Calculated properties

At the HSE06 hybrid DFT level, GaSc3O6 [R3] (+0.5% biaxial strain in the (0001) plane) shows a calculated smallest direct gap of 6.239 eV.
According to PET-OMat-S (machine-learned potential), Mn2SbCd [P-6m2] has a lowest optical phonon at the zone centre (negative if imaginary) of 65.89 cm⁻¹.